compound & symmetry & system & theory & theoretical lowest direct band-gap energy E$_{dir}$ [eV] \\
\hline
delafossite AgAlO$_{2}$ & R-3m & -0.75% uniaxial strain along [1-100] & SOGGA11-X & 6.281 \\